Simulation summary

With AM05, we obtain for a substitutional Zn impurity at the Al site in AlCuRu (space group F-43m, cubic) (substitution level 1/8) (remark: doubtful: it includes the strain energy of another functional's geometry) a substitution energy of 0.98 eV. Calculations on a substitutional Ba impurity at the La site in AlLaTe3 (space group I-4m2, tetragonal) (substitution level 1/5) with PET-MAD-S 1.6 (machine-learned potential) yield a substitution energy of 0.46 eV.